Zr6PtO (space group P-1) | DFT (r2SCAN) | reflectance at 450 nm 53 % | reflectance at 550 nm 56 % | reflectance at 633 nm 56 % | reflectance at 650 nm 57 %
SrLa4Y3Se8 (space group R-3m) | r2SCAN+rVV10 | product of resistivity and electron mean free path along the least favourable axis 17.4 ×10⁻¹⁶ Ω m²
C16H18O3 (space group P2_1) | r2SCAN+rVV10 | ΔHf -0.2 eV/atom
CoIr3Ga4 (space group I4/mmm) | DFT (r2SCAN) | mean Co Bader volume 11.6 Å3 | mean Ir Bader volume 18.4 Å3 | mean Ga Bader volume 10.2 Å3
Tl2GaF8 (space group C2/m) | DFT (r2SCAN) | Tl 6s electron count per atom (filled states) 0.9 | centre of gravity of the occupied Tl 6s states with respect to the Fermi energy -5.71 eV | Tl 6p electron count per atom (filled states) 0.5 | centre of gravity of the occupied Tl 6p states with respect to the Fermi energy -5.78 eV | Ga 4s electron count per atom (filled states) 0.4 | centre of gravity of the occupied Ga 4s states with respect to the Fermi energy -8.32 eV
CoNi3Si4 (space group P2_1/m) | DFT (r2SCAN) | elastic constant C44 131 GPa | elastic constant C55 150 GPa | elastic constant C66 147 GPa | elastic constant C15 -0.1 GPa | elastic constant C25 -0.2 GPa | elastic constant C35 2.2 GPa
CaZnH4 (space group Cmcm) | DFT (r2SCAN) | absolute value of eQV_zz/h at the zinc nucleus 10.0 MHz | highest-frequency Zn NQR line 2.69 MHz
C8H8NO9Pr (space group P-1) | hybrid DFT (HSE06) (remark: 4f levels left out) | calculated lowest direct bandgap 3.74 eV